NaGaO₂ in No. 122, biaxially strained by -2% in the (100) plane by r2SCAN => computed smallest valence-to-conduction band gap at the same k-point 3.498 eV
BiSb3S4Te2 in Cm, +2% uniaxial strain along [010], other dimensions held by HSE06+D3(BJ) => computed smallest valence-to-conduction band gap at the same k-point 0.948 eV